Calculated properties

## Cs2Li6Sb2Te (R-3m)
r²SCAN+rVV10 results
modulus of rigidity: 12 GPa
Young's modulus: 27 GPa

## (110)-oriented O5PdSe2 surface (C2/c)
r²SCAN+rVV10 results
surface energy σ: 0.30 J/m²

## B2CaF8 (I-4m2), ion: Mn2+
r²SCAN+U, scaled to measurement results
Mn²⁺ luminescence energy from r2SCAN+U: 2.80 eV

## CdCu2S4Si (Pmn21), missing Cu atom (V_Cu)
a hydrogen-like model (on r²SCAN+rVV10's band mass) results
remark: a hydrogen-like estimate
acceptor level position above Ev: 0.13 eV
ionisation energy of the defect's deepest level with respect to the closer band edge: 0.13 eV

## Mn2FeAl (Imm2), (100) surface
DFT (r2SCAN) results
vacuum work function: 3.98 eV

## As2Ga3In2Sb3 (Imm2)
r²SCAN+rVV10 results
density ρ: 5.60 g/cc
formation energy ΔEcp relative to the most competing phases: 27 meV atom⁻¹
cohesive energy Ec: 3.16 eV per atom

## NiSeTe (Pmn21)
r²SCAN+D4 results
incompressibility: 68 GPa

## Ge2Pd2Th (I4/mmm)
DFT (r2SCAN) results
density ρ: 10.35 g/cc
formation energy ΔEcp relative to the most competing phases: -49 meV atom⁻¹
cohesive energy Ec: 5.22 eV per atom
total density of states (TDOS) at EF: 0.42 per eV per atom